[r2SCAN] NbFeCo4 (space group F-43m, #216), neutral iron on the niobium site, 24-atom cell, from the pure elements: E_f = 0.71 eV